DFT results

formula  case  functional  remark  result
a bilayer of MoSSe (Se-Mo-S from the bottom) on MoSSe (S-Mo-Se from the bottom) in AbA BcB stacking  under a vertical pressure of 8 GPa, sites lettered from the bottom, anions in capitals  rev-vdW-DF2  not checked against measurements; sensitive to the choice of valence shells  vertical separation between the closest atomic planes of neighboring layers 2.692 Å
Mo-site-doped 2H-MoTe2 (P63/mmc) with an atomic ratio V/(Mo + V) of 4.17% (5.4×10²⁰ cm⁻³)  layered bulk, neutral dopants in a periodic supercell, undoped r2SCAN+rVV10 lattice parameters, without SOC  TASK on r2SCAN+rVV10 geometries  the same calculation in HSE06 missed its lab check; the sampled k-points may miss some valleys  blue shift of the absorption edge of the undoped host at the same hole concentration in jellium 0.103 eV; optical mass m_opt with the acceptors replaced by host atoms and jellium at the same hole count 1.13 m₀; unscreened plasma energy of the pristine host with as many holes and a uniform compensating background charge 0.812 eV
initially bare Mo(110), then modified (added H: 10.7 per nm²)  recoil ejection of H from the surface, kick along the outward normal to the H atom, which has 3 H-Mo bonds to the surface and is outermost, 0.84 nm² cell at 0 K  r2SCAN molecular dynamics  this method missed its lab check on differences between elements' cohesive energies  recoil energy threshold 3.22 eV; recoil threshold in units of the frozen-atom removal energy 1.01
interstitial Ta in amorphous InGaZnO4  q = +5, average of the lowest-energy sites of the cells  r²SCAN  a learned potential made the glass  Ta Bader charge 3.04 e; N↑ − N↓ 0.0 Bohr magnetons